Calculated properties

crystal, space group, system, theory, result
MgAg2AsS4, I-4, "Cd dopant on an Ag site (CdAg) (site 2 of 2), 1 in 8", mBEEF, density of electronic states g(E) within roughly 0.4 eV on either side of the Fermi level 0.209 states/eV per atom
lanthanum rhodium arsenide La2RhAs2, P6_3/mmc, -, r2SCAN+SOC, density of electronic states g(E) within roughly 0.2 eV on either side of the Fermi level 0.633 states/eV per atom
LiO2Cl, -, "Br dopant on a Cl site (BrCl) in a sheet, 1 in 8", HSEsol, calculated width of the largest electronic gap close to EF 4.809 eV; calculated energy of the lowest unoccupied state relative to the highest occupied state 4.809 eV
SrBiO2Cl, P2_1/m, "(010) facet, 6.3 Å film", MACE-MPA-0 (machine-learned potential), surface energy per unit area 0.53 J/m^2